Simulation summary

B4 ZnO, silver–nitrogen complex (Ag_Zn–N_O), charge +1, spin 1/2, about Cs symmetry, nucleus: Ag with 1 N at 2.12 Å, 2 O at 2.32 to 2.33 Å and 1 Zn at 2.71 Å, part of the defect, 2.12 Å from the atom with the most spin; DD-PBE0 on HSE06 geometries (remark: transition-metal guests' couplings missed their lab check; this charge is never the stable one; the ground state is unsure; the orbital term is left out, and may be large); axial ¹⁰⁷Ag hyperfine coupling b (A∥ = a + 2b) 11.9 MHz